DFT results

HSE06 (relaxed in HSE06) predicts that the V_O-2H complex in a-GaZnO with Ga:Zn = 1:5 (avg. over sites) (remark: a learned potential made the glass; not checked against measurements) has a smallest activation energy for an elementary H jump between metal cations, charge state 0 of 0.79 eV, a lowest single-step E$_{a}$ (2 M–H → M–H + O–H, q = 0) of 1.76 eV and a lowest single-step E$_{a}$ (2 M–H → H$_{2}$, q = 0) of 2.08 eV.

hybrid DFT (HSE06) gives H interstitial in amorphous In-Sn-Zn-O (In:Sn:Zn = 4:1:1) (avg. over sites) (remark: a learned potential made the glass; not checked against measurements) an E$_{a}$,min (single proton hop to another O, q = +1) of 0.58 eV.

DFT (r2SCAN) predicts that Cl_O in amorphous In-Ga-Zn-O (In:Ga:Zn = 1:2:1) (avg. over sites) (remark: a learned potential made the glass; not checked against measurements; a lower hop is often missed; one hop doesn't show how mobile it is) has a minimum single-hop activation energy for Cl migration, q = +1 of 2.10 eV.

DD-PBE0 predicts that H interstitial in amorphous In-Ga-Sn-O (In:Ga:Sn = 1:1:1) (avg. over sites) (remark: a learned potential made the glass; not checked against measurements; in r2SCAN it would probably ionise first at some sites; a larger cell would probably lower r2SCAN's barrier at some sites) has an E$_{a}$,min of the single hop from H on metal to hydroxyl, q = -1 of 1.06 eV.

DFT (r2SCAN) gives a single H trapped in an O vacancy in amorphous In$_{2}$O$_{3}$ (150-atom models) (avg. over sites) (remark: a learned potential made the glass; not checked against measurements; in r2SCAN it would probably ionise first at most sites) a smallest activation energy for an elementary H jump between metal cations, charge state +1 of 1.34 eV.

hybrid DFT (HSE06) predicts that interstitial H in amorphous In-Ga-Zn oxide (In:Ga:Zn = 4:1:1) (mean over 3 sites with 2 In + 1 Ga around the hydroxyl's O) (remark: a learned potential made the glass; not checked against measurements) has an E$_{a}$,min (single proton hop to another O, q = +1) of 0.74 eV.

HISS gives interstitial F in amorphous In-Zn oxide (In:Zn = 1:1) (mean over sites) (remark: a learned potential made the glass; not checked against measurements; a lower hop is often missed; one hop doesn't show how mobile it is) a minimum single-hop activation energy for F migration, q = -1 of 1.00 eV.

hybrid DFT (HSE06) predicts that O-site vacancy in amorphous quaternary In–Ga–Zn–O, In:Ga:Zn = 3:2:1 (O site coordinated to 4 In, mean of 3 sites) (remark: a learned potential made the glass; not checked against measurements) has an E$_{a}$,min (single vacancy hop, q = +2) of 0.42 eV.

DFT (r2SCAN) predicts that fluorine interstitial (F_i) in amorphous In-Ga oxide with In:Ga = 3:1 (avg. over sites) (remark: a learned potential made the glass; not checked against measurements; a lower hop is often missed; one hop doesn't show how mobile it is) has a minimum single-hop activation energy for F migration, q = -1 of 0.93 eV.

HISS gives O-vacancy defect in amorphous SnO$_{2}$ (avg. over sites) (remark: a learned potential made the glass; not checked against measurements) an E$_{a}$,min (single vacancy hop, q = +2) of 0.83 eV.